Computed values

We ran r²SCAN with semicore states on an In atom (bonded to 5 O at 2.07 to 2.15 Å) (the lower in coupling of 2 such) in In-Zn-O in the amorphous phase (In:Zn at. ratio 5:1) (no defects, quench #4) (remark: such values missed their lab check, which had only other elements; a learned potential made the glass) and found that its ¹¹⁵In C_Q is -103 MHz.

When an In atom (bonded to 6 O; 3.28 Å from the defect) at an O vacancy holding two H (charge +2; as one H on metal and a hydroxyl; the missing O was bonded to 4 In; nearest metals In at 1.9 Å, In at 2.4 Å, In at 2.5 Å, In at 2.9 Å and Zn at 3.5 Å) in In-Zn-O in the amorphous phase (In:Zn at. ratio 2:1) is calculated with r2SCAN (remark: such values missed their lab check, which had only other elements; a learned potential made the glass), the ¹¹⁵In C_Q is -337 MHz and the η (EFG) is 0.54.